Computed values

monoclinic Pt$_3$S$_4$ (C2/m) by r²SCAN+rVV10 => cell volume per atom 17.1 A^3/atom
Ca2MgPt4Ge3 (P-4m2) by hybrid DFT (HSE06) (remark: doubtful: it includes the strain energy of another functional's geometry) => formation energy -0.90 eV/atom
orthorhombic ordered CuInSe$_{1.75}$S$_{0.25}$ (Imm2), -2.4% uniaxial strain along [010] by PET-OMAD-S (machine-learned potential) => cell volume per atom 23.5 A^3/atom
monoclinic C$_8$H$_{32}$B$_6$CrO$_2$ (P2$_1$/c), at 3 GPa by optB88-vdW (remark: not the ground state; doubtful: the run may have ended in a false, metastable or unconverged electronic or spin state) => maximum site-projected spin moment 1.798 Bohr magnetons
Cu7Al (Fm-3m) by HISS => cell volume per atom 12.2 A^3/atom
tetragonal SnSr$_4$S$_5$ (I4/m) by DFT (r2SCAN) => formation energy -2.05 eV/atom
trigonal NbSn$_2$TiTe$_8$ (P3m1) by WC => D(E) averaged from about 0.4 eV below to about 0.4 eV above E$_F$ 0.609 states/eV per atom
tetragonal ordered Hf$_{0.75}$Zr$_{0.25}$O$_2$ (P$\bar{4}$m2), -3% biaxial strain in the (001) plane by GW (G0W0 from PBE) => computed minimum direct band gap 6.170 eV